Within RPBE, the OsNi30Si9(2 1 1) surface (space group C2/m) is found to have an E_ads(O) from RPBE of 0.05 eV, an E_ads(N) from RPBE of -0.28 eV and a difference in energy of adsorption (N minus O) at the GGA-RPBE level of -0.33 eV.

Mn4Fe10Si4Bi5 (space group Cmmm) (face: (1 1 1)) was studied in r2SCAN, with faces that a learned potential relaxed and DFT didn't, where its formation energy of a 5 nm nanoparticle from MLIP-relaxed slabs (no DFT relaxation) equals 0.223 eV/atom.